Calculations on orthorhombic As4In2MgSn (Fmm2) with GGA-PBEsol yield a volume of 28 Å³/atom.
Calculations on triclinic C8H5BrN2O6 (P-1) with r²SCAN+D3(BJ) yield a volume of 11 Å³/atom.